Simulation summary

With PBE, we obtain for Zn₂Cd₄S₅Te in P3m1 (at 2 GPa) a change in volume of -3.434 %.

With PET-OMat-S (machine-learned potential), we obtain for the thallium zinc bromide Tl₂ZnBr₄ in P2₁ a lowest optical phonon at the zone centre (negative if imaginary) of 20.52 cm⁻¹.

With HSE06@PBE, we obtain for the strontium lead bromide SrPbBr₄ in P4/nmm a calculated band gap of 3.5 eV.

With PBE+rVV10L, we obtain for Mo2S2SeTe in P3m1 (+1% biaxial strain in the (0001) plane) a hole mass (harmonic mean over directions) of 1.008 m_e, an energy relative to the unstrained cell of 2.632 meV/atom and a mean in-plane stress, positive in tension of 2.092 GPa.